Computed values

Task: estimate the r2SCAN result for CaLaRhGe2 (space group C2/m).
Answer: colour CIELAB (L*) 72, colour CIELAB (a*) 1, colour CIELAB (b*) 0.00 and colour CIELAB (C*) 1

Q: What does r2SCAN give for Ca2Pt4Ge3P (space group P-4m2)?
A: The colour CIELAB (L*) is 79, the colour CIELAB (a*) is 1, the colour CIELAB (b*) is 12 and the colour CIELAB (C*) is 12.

Q: What does r2SCAN give for Mg2Ge (space group P4/nmm)?
A: The colour CIELAB (L*) is 81, the colour CIELAB (a*) is -2, the colour CIELAB (b*) is -5 and the colour CIELAB (C*) is 5.

Task: estimate the r2SCAN result for CaSc5Ga6 (space group C2/m).
Answer: colour CIELAB (L*) 79, colour CIELAB (a*) -1, colour CIELAB (b*) -2 and colour CIELAB (C*) 2

Task: estimate the r2SCAN result for Y₃ZnGa₂ (space group P3̄m1).
Answer: colour CIELAB (L*) 81, colour CIELAB (a*) 1, colour CIELAB (b*) -1 and colour CIELAB (C*) 2

Task: estimate the r2SCAN result for ZrFePt2 (space group I4/mmm).
Answer: colour CIELAB (L*) 79, colour CIELAB (a*) 2, colour CIELAB (b*) 1 and colour CIELAB (C*) 2

Task: estimate the r2SCAN result for UCo₆Ge₆ (space group P6/mmm).
Answer: colour CIELAB (L*) 74, colour CIELAB (a*) -1, colour CIELAB (b*) 0.00 and colour CIELAB (C*) 1

Q: What does r2SCAN give for TiFe₄Ga₃ (space group Pmmm)?
A: The colour CIELAB (L*) is 79, the colour CIELAB (a*) is 1, the colour CIELAB (b*) is 5 and the colour CIELAB (C*) is 5.

Q: What does r2SCAN+rVV10 give for Ca₂InBi₂ (space group P6₃/mmc)?
A: The colour CIELAB (L*) is 74, the colour CIELAB (a*) is 2, the colour CIELAB (b*) is 4 and the colour CIELAB (C*) is 5.

Task: estimate the r2SCAN result for ZrTi₂Co₂ (space group Cmc2₁).
Answer: colour CIELAB (L*) 78, colour CIELAB (a*) 0.00, colour CIELAB (b*) -1 and colour CIELAB (C*) 1

Task: estimate the r2SCAN result for AlTa₄S₈ (space group P6₃/mmc).
Answer: colour CIELAB (L*) 65, colour CIELAB (a*) -6, colour CIELAB (b*) -5 and colour CIELAB (C*) 8

Q: What does r2SCAN give for LaPd2Si (space group Pnma)?
A: The colour CIELAB (L*) is 76, the colour CIELAB (a*) is 0.00, the colour CIELAB (b*) is 5 and the colour CIELAB (C*) is 5.

Task: estimate the r2SCAN result for HfZr₂In₃ (space group Cmmm).
Answer: colour CIELAB (L*) 74, colour CIELAB (a*) 3, colour CIELAB (b*) 1 and colour CIELAB (C*) 3

Task: estimate the r2SCAN result for Mg₅RhAg₄ (space group P4/mmm).
Answer: colour CIELAB (L*) 88, colour CIELAB (a*) -4, colour CIELAB (b*) 1 and colour CIELAB (C*) 4

Q: What does r2SCAN give for BaAl2 (space group Fd-3m)?
A: The colour CIELAB (L*) is 80, the colour CIELAB (a*) is 3, the colour CIELAB (b*) is -2 and the colour CIELAB (C*) is 3.

Q: What does r2SCAN give for USbAs (space group P4/nmm)?
A: The colour CIELAB (L*) is 77, the colour CIELAB (a*) is 0.00, the colour CIELAB (b*) is 3 and the colour CIELAB (C*) is 3.

Task: estimate the r2SCAN result for SrAg (space group Cmcm).
Answer: colour CIELAB (L*) 82, colour CIELAB (a*) 4, colour CIELAB (b*) 0.00 and colour CIELAB (C*) 4

Q: What does r2SCAN give for LaIrPO (space group P4/nmm)?
A: The colour CIELAB (L*) is 64, the colour CIELAB (a*) is -5, the colour CIELAB (b*) is -6 and the colour CIELAB (C*) is 8.

Task: estimate the r2SCAN result for CrRuZn (space group I4mm).
Answer: colour CIELAB (L*) 81, colour CIELAB (a*) 0.00, colour CIELAB (b*) 0.00 and colour CIELAB (C*) 1

Task: estimate the r2SCAN result for Mn₃AlC₂ (space group P6₃/mmc).
Answer: colour CIELAB (L*) 77, colour CIELAB (a*) 0.00, colour CIELAB (b*) 1 and colour CIELAB (C*) 1

Task: estimate the r2SCAN result for BaPdCuAl (space group R3m).
Answer: colour CIELAB (L*) 79, colour CIELAB (a*) 4, colour CIELAB (b*) 8 and colour CIELAB (C*) 9

Task: estimate the r2SCAN result for Ag3Zn12Ga (space group P4/mmm).
Answer: colour CIELAB (L*) 94, colour CIELAB (a*) 2, colour CIELAB (b*) 3 and colour CIELAB (C*) 3

Task: estimate the r2SCAN result for Sr₂Ag (space group C2/m).
Answer: colour CIELAB (L*) 84, colour CIELAB (a*) 1, colour CIELAB (b*) 4 and colour CIELAB (C*) 4

Q: What does r2SCAN give for CaPt₄In₆ (space group I4̄2m)?
A: The colour CIELAB (L*) is 77, the colour CIELAB (a*) is -4, the colour CIELAB (b*) is -6 and the colour CIELAB (C*) is 7.